DFT results

tetragonal KNbO$_{3}$(001) thin film (space group P4mm) with aluminum (001) top and bottom electrodes shorted together, 16 cation planes thick, ending in NbO2 below and KO above, fcc Al strained to fit the film, abrupt single-domain model, at the bottom electrode
functional: TASK on r2SCAN+rVV10 geometries
remark: the same calculation in r2SCAN+rVV10 missed its lab check; an electrode reconstructed; sensitive to the k-mesh; carriers spilled into the film in r2SCAN+rVV10, so barriers and fields reflect a pinned band edge, not the interface; includes any change in the interface's bonding
Φ$_{n}$(P away from electrode) − Φ$_{n}$(P toward electrode): 0.07 eV

capacitor stack at 0 V (film: wurtzite AlN (0001), both electrodes: Ti-terminated TiB$_{2}$ (0001)), 8 cation planes thick, AlB2-type TiB2 strained to fit the film, abrupt single-domain model
functional: LDA on r2SCAN+rVV10 geometries
remark: the same calculation in r2SCAN+rVV10 missed its lab check; includes any change in the interface's bonding
Φ$_{n}$(P away from electrode) − Φ$_{n}$(P toward electrode): -1.84 eV

shorted parallel-plate capacitor made of (0001)-oriented WZ AlN and (101)-oriented, oxygen-terminated RuO$_{2}$ electrodes, 8 cation planes thick, rutile RuO2 strained to fit the film, single domain
functional: LDA on r2SCAN+rVV10 geometries
remark: the same calculation in r2SCAN+rVV10 missed its lab check; an electrode reconstructed; an interface reacted; includes any change in the interface's bonding
Φ$_{n}$(P away from electrode) − Φ$_{n}$(P toward electrode): 1.22 eV

wurtzite AlN(0001) slab between two CoAl(110) contacts held at equal potential, 8 cation planes thick, CsCl-type CoAl strained to fit the film, abrupt single-domain model
functional: PBEsol on r2SCAN+rVV10 geometries
remark: the same calculation in r2SCAN+rVV10 missed its lab check; includes any change in the interface's bonding
Φ$_{n}$(P away from electrode) − Φ$_{n}$(P toward electrode): -0.47 eV